With HSE, we obtain for Ti<sub>2</sub>ZrPb<sub>3</sub>O<sub>9</sub> (Pm) a calculated E<sub>g</sub>^dir of 3.530 eV.
Calculations on Sn<sub>2</sub>Ni<sub>2</sub>La (P4/nmm) with GGA-PBE yield a highest spin magnetic moment among all atomic sites of 0.000 Bohr magnetons.
With GGA-PBEsol, we obtain for Sn<sub>2</sub>Ag (Fm-3m) a volume of 25 A^3/atom.
Calculations on a sheet of PbSe with DFT-LDA (remark: doubtful) yield an ionisation energy of 6.4 eV.
With PBEsol+D3(BJ), we obtain for cinnabar (HgS) (P3221) (-0.75% biaxial strain in the (10-10) plane) a frequency of the lowest Γ-point optical mode (negative values denote imaginary frequencies) of 50.52 cm-1.
Calculations on α-elemental iron (at 2 GPa) with GGA-PBE yield a cell parameter a of 2.821 Å, a density ρ of 8.264 g/cm3, an average nearest-neighbor distance ⟨d<sub>NN</sub>⟩ of 2.443 Å and an average nearest-neighbor distance at the 8-coordinate Fe site of 2.443 Å. Experiment gives Fe (bcc, Im-3m) at ambient pressure a = 2.866 Å. Experiment gives Fe (α (bcc), Im-3m) at ambient pressure a density of 7.86 g/cm³.
With DFT-LDA, we obtain for ordered Hf<sub>0.5</sub>Ti<sub>0.5</sub>N (C2/m) a N(E) within ~0.2 eV of E<sub>F</sub> of 0.398 states/eV per atom.
Calculations on PdLi<sub>2</sub>O<sub>2</sub> (C2) with HSE06+D3(BJ) (remark: doubtful: it includes the strain energy of another functional's geometry) yield a ΔE vs. Immm order of 153.2 meV/atom.
With GLLB-SC, we obtain for Ba3ZrTi2O9 (Cmm2) (at 10 GPa) (remark: doubtful) a hole effective mass m<sub>h</sub>* harmonically averaged over directions of 1.692 m0.
Calculations on Zn<sub>3</sub>SnO<sub>4</sub> (Imm2) with GGA-PBEsol yield an average electron effective mass of 0.49 m0.
Calculations on ordered Al<sub>1.5</sub>Ga<sub>0.5</sub>O<sub>3</sub> (R-3) ((0001) in-plane biaxial strain of -2%) with GGA-PBEsol (remark: doubtful) yield a hole effective mass m<sub>h</sub>* harmonically averaged over directions of 1.803 m0.
Calculations on HfZr3O8 (P-4m2) (+2.25% shear strain between [001] and [110]) with GGA-PBEsol yield a calculated E<sub>g</sub>^dir of 4.097 eV.
Calculations on AlGa<sub>2</sub>Sb<sub>3</sub> (Imm2) (at 6 GPa) with PBE0@PBE yield a calculated E<sub>g</sub>^dir of 2.216 eV.
With PET-MAD-S 1.6+D3(BJ) (machine-learned potential), we obtain for ordered W<sub>0.25</sub>Mo<sub>0.75</sub>S<sub>2</sub> (Pmm2) ((010) in-plane biaxial strain of +0.75%) a volume of 18 A^3/atom.
Calculations on Tl<sub>3</sub>GeF<sub>7</sub> (P4/mbm) ((001) in-plane biaxial strain of -0.8%) with PET-MAD-S 1.6 (machine-learned potential) yield a volume of 17 A^3/atom.
With GGA-PBE, we obtain for AuCoSi<sub>2</sub> (Pmn2<sub>1</sub>) a density ρ of 9.056 g/cm3, an average nearest-neighbor distance ⟨d<sub>NN</sub>⟩ of 2.355 Å, a cell parameter a of 3.518 Å, a unit-cell parameter b of 5.484 Å, a cell length c of 5.931 Å and an average nearest-neighbor distance at the 10-coordinate Au site of 2.654 Å.
Calculations on Li<sub>6</sub>NCl<sub>3</sub> (I4/m) with PBEsol+D3(BJ) yield an E<sub>form</sub> of -1.5 eV/atom.
With rigid-ion Morse (force field), we obtain for Ba2ZrSnO6 (P4/mmm) (P4/mmm order with 33% unlike pairs) a ΔE vs. I4/m order of 2.688 meV/atom.
Calculations on SbNbTe<sub>4</sub> (P-6m2) (at 1 GPa) with optB88-vdW yield a calculated bandgap of 0.0 eV.
With PW91, we obtain for Sn<sub>3</sub>MoS<sub>8</sub> (R-3m) ((0001) in-plane biaxial strain of -1.2%) a calculated bandgap of 0.0 eV.
Calculations on ordered W<sub>0.5</sub>Mo<sub>0.5</sub>N (P-3m1) ((10-10)-plane biaxial strain: +2.4%, cell clamped out of plane) with MACE-MPA-0 (machine-learned potential) yield an energy relative to the unstrained structure of 34.71 meV/atom and a mean in-plane stress σ<sub>∥</sub> (positive = tensile) of 21.48 GPa.
Calculations on TiNbN2 (P-6m2) with PET-OMAD-S (machine-learned potential) yield an E<sub>form</sub> of -1.6 eV/atom.
Calculations on Ga<sub>5</sub>Cr<sub>2</sub>Nb<sub>4</sub> (Ibam) with GGA-PBE yield a cell parameter a of 8.022 Å, a unit-cell parameter b of 16.94 Å and a cell length c of 5.068 Å.
With PW91, we obtain for ordered Si<sub>2.5</sub>Ge<sub>0.5</sub>P<sub>4</sub> (Pm) ((010) in-plane biaxial strain of +3%) a N(E) within ~0.4 eV of E<sub>F</sub> of 0.174 states/eV per atom.